Calculated properties

Task: estimate the r²SCAN+D3(BJ) result for As₄Se₅ (P2₁/m) (under 3 GPa pressure).
Answer: longest distance from As to its first shell of neighbours 2.491 Å and change in volume -11.78 %

Task: estimate the hybrid DFT (HSE06) result for ordered In₀.₂₅Ga₀.₅Al₀.₂₅As (Pmm2) (+1.6% (001) biaxial strain).
Answer: longest distance from As to its first shell of neighbours 2.622 Å and strain normal to the (001) plane -1.496 %

Task: estimate the hybrid DFT (HSE06) result for In3AlAs3Sb (Pmm2) (at 1 GPa).
Answer: longest distance from As to its first shell of neighbours 2.658 Å and change in volume -1.667 %

Task: estimate the DFT (r2SCAN) result for Al4P2AsSb (Pmm2) (at 1.5 GPa).
Answer: longest distance from As to its first shell of neighbours 2.445 Å and change in volume -1.870 %